First-principles data

| Compound | Symmetry | Functional | Result |
|---|---|---|---|
| Al5Au2La | Immm, No. 71 | DFT (r2SCAN) | bare Drude plasma energy 4.12 eV; unscreened plasma energy (minimum over polarisation directions) 3.70 eV; lowest plasmon excitation energy 14.23 eV; fraction of incident sunlight absorbed by an opaque specimen 39 %; visible transmittance T_vis at a film thickness of 10 nm 13 %; hyperbolic spectral bandwidth Δ(ħω) 0.00 eV |
| Ag3IrI2Cl6 | C2/m | r2SCAN+rVV10 | bare Drude plasma energy 1.96 eV; unscreened plasma energy (minimum over polarisation directions) 1.06 eV; lowest plasmon excitation energy 19.09 eV; fraction of incident sunlight absorbed by an opaque specimen 79 %; visible transmittance T_vis at a film thickness of 10 nm 85 %; hyperbolic spectral bandwidth Δ(ħω) 0.15 eV |
| ZnRhBa | P-6m2, No. 187 | DFT (r2SCAN) | bare Drude plasma energy 3.99 eV; unscreened plasma energy (minimum over polarisation directions) 2.46 eV; lowest plasmon excitation energy 5.78 eV; fraction of incident sunlight absorbed by an opaque specimen 48 %; visible transmittance T_vis at a film thickness of 10 nm 27 %; hyperbolic spectral bandwidth Δ(ħω) 0.10 eV |
| GaCuY2Ge2 | Pmm2, No. 25 | DFT (r2SCAN) | bare Drude plasma energy 3.75 eV; unscreened plasma energy (minimum over polarisation directions) 3.55 eV; lowest plasmon excitation energy 14.83 eV; fraction of incident sunlight absorbed by an opaque specimen 50 %; visible transmittance T_vis at a film thickness of 10 nm 27 %; hyperbolic spectral bandwidth Δ(ħω) 0.00 eV |
| Zr2RhZn | P4/mmm | DFT (r2SCAN) | bare Drude plasma energy 4.70 eV; unscreened plasma energy (minimum over polarisation directions) 4.39 eV; lowest plasmon excitation energy 14.07 eV; −Re(ε)/Im(ε) at a wavelength of 633 nm 0.30; fraction of incident sunlight absorbed by an opaque specimen 42 %; visible transmittance T_vis at a film thickness of 10 nm 28 % |
| ScZr2Ir3 | P-3m1 | DFT (r2SCAN) | bare Drude plasma energy 6.28 eV; unscreened plasma energy (minimum over polarisation directions) 6.23 eV; lowest plasmon excitation energy 13.95 eV; −Re(ε)/Im(ε) at a wavelength of 633 nm 0.24; fraction of incident sunlight absorbed by an opaque specimen 40 %; visible transmittance T_vis at a film thickness of 10 nm 46 % |
| Ir2Zr7Te2 | Imm2, No. 44 | DFT (r2SCAN) | bare Drude plasma energy 2.95 eV; unscreened plasma energy (minimum over polarisation directions) 1.77 eV; lowest plasmon excitation energy 17.14 eV; fraction of incident sunlight absorbed by an opaque specimen 46 %; visible transmittance T_vis at a film thickness of 10 nm 25 %; hyperbolic spectral bandwidth Δ(ħω) 0.00 eV |
| Al2ZnHf6 | P-62m, No. 189 | DFT (r2SCAN) | bare Drude plasma energy 3.99 eV; unscreened plasma energy (minimum over polarisation directions) 1.72 eV; lowest plasmon excitation energy 15.99 eV; −Re(ε)/Im(ε) at a wavelength of 633 nm 0.00; fraction of incident sunlight absorbed by an opaque specimen 43 %; visible transmittance T_vis at a film thickness of 10 nm 21 % |